Formula, Space group, Functional, Result
CaFHg5Tl, #129, r2SCAN+rVV10, net transport spin polarization along the majority-spin direction 0.0 %; root-mean-square Fermi speed ⟨v_F²⟩^(1/2) 7.41 10⁵ m/s; minimum plasma energy ħω_p over all directions 0.92 eV; ρ × λ 18.9 10⁻¹⁶ Ω m²; minimum ρλ over the transport axes 12.9 10⁻¹⁶ Ω m²; ρλ along the worst axis 255.9 10⁻¹⁶ Ω m²
Ba2Sr3Ge3, I4cm, r2SCAN meta-GGA, net transport spin polarization along the majority-spin direction 0.0 %; minimum plasma energy ħω_p over all directions 0.56 eV; maximum plasma frequency over all directions 0.73 eV; ρ × λ 269.3 10⁻¹⁶ Ω m²; minimum ρλ over the transport axes 218.7 10⁻¹⁶ Ω m²; ρλ along the worst axis 501.0 10⁻¹⁶ Ω m²